Computed values

PBEsol gives ordered Ba0.5Sr0.5ZrO3 in #25 a frequency of the lowest Γ-point optical mode (negative values denote imaginary frequencies) of 45.44 1/cm, a mean high-frequency relative permittivity of 4.776 and an isotropically averaged refractive index n(λ → ∞) of 2.185.
WC predicts that AgNO3 in #160 has a theoretical direct band gap of 2.088 eV.
PBE+D3(BJ) gives VSSe in #186 a net magnetic moment μ of 0.26 Bohr magnetons per atom.
WC gives a nanosheet of ordered HfSe0.25S1.75 a theoretical direct band gap of 0.920 eV.
PBE gives GeTiO4 in #113 ((001) plane strained biaxially by -1.6%) an average electron effective mass of 1.46 m_0.
rev-vdW-DF2 gives InPO3 in R3m (remark: doubtful) an average distance from the In site to its 3 nearest neighbors of 2.255 angstrom.
rev-vdW-DF2 gives hexagonal BN (-1.5% uniaxial deformation along [0001]) an average transverse strain of -0.004 %.
PW91 gives PdPtCl8 in #44 a DOS within ~0.2 eV of EF of 0.540 states/eV per atom.
WC gives ordered In0.25Ga0.25Al0.5N in #156 an average electron effective mass of 0.18 m_0.
PBEsol gives Al2MnTe4 in #121 ([001]–[100] shear strain: +3.6%) a net magnetic moment μ of 0.00 Bohr magnetons per atom.
PBE predicts that ZnCd2Se3 in #44 has a cell volume per atom of 27.5 Å³ per atom.
r2SCAN predicts that Cd3MnS4 in Pmm2 has a net magnetic moment μ of 0.00 Bohr magnetons per atom.
AM05 gives CdCl2 in #136 (remark: doubtful: it includes the strain energy of another functional's geometry) an energy relative to the Pnnm phase of 0.32 meV/atom.
PBE gives ordered Ge0.2Si0.8C in #156 a cell volume per atom of 10.9 Å³ per atom.
PET-OMat-S (machine-learned potential) predicts that CdPb3Te4 in #74 has a cell volume per atom of 33.9 Å³ per atom.
PBE predicts that murdochite-type MnNi6O8 (-0.5% uniaxial deformation along [110]) (remark: not the ground state) has a net magnetic moment μ of 0.91 Bohr magnetons per atom.